compound; space group; method; absorption cross section per particle volume (C_abs/V) for a small sphere immersed in water, 400 to 700 nm [μm²/μm³]; absorption cross section per particle volume (C_abs/V) for a small sphere immersed in water, 700 to 1350 nm [μm²/μm³]
ScNi5B2; Immm; r2SCAN; 16; 3.7
Zr2Se; P6_3/mmc, hexagonal; r2SCAN; 13; 3.7